Simulation summary

[rev-vdW-DF2] solid Co3(CO)9Se, molecular crystal, space group P-1, 2 formula units per primitive cell: closest approach of cobalt and oxygen atoms in different molecules = 3.87 Å